Computed values

- SnTi<sub>4</sub>GeO<sub>12</sub> (C222, #21): rigid-ion Morse (force field) (remark: doubtful: the cell and its end members may not have kept one structure) energy of mixing from Ti2SnO6 and Ti2GeO6 in the C222 structure 4.846 meV/atom